{"compound": "RhNi2Ti3", "space_group": "P4/mmm", "method": "DFT (r2SCAN)", "average atomic basin volume of titanium from Bader analysis [Å^3]": 10.1, "average atomic basin volume of nickel from Bader analysis [Å^3]": 16.9, "average atomic basin volume of rhodium from Bader analysis [Å^3]": 19.5}